Computed values

| formula | space group | case | method | remark | result |
|---|---|---|---|---|---|
| MoTiSiGe3 | C2 | -2.25% biaxial strain in the (010) plane, other dimensions held | r2SCAN meta-GGA | - | calculated bandgap 0.00 eV |
| TlSiS3 | P-31m | +0.5% biaxial strain in the (0001) plane | r²SCAN+D3(BJ) | - | lattice strain perpendicular to the (0001) planes -0.249 % |
| In5GaP5As | P3m1 | - | r2SCAN meta-GGA | - | atomic volume 25.3 Å3/atom |
| Ti₃NbRu₄ | P4/mmm | - | PET-OMat-S (machine-learned potential) | without LO-TO splitting | highest-frequency Γ mode without LO–TO splitting 351 1/cm |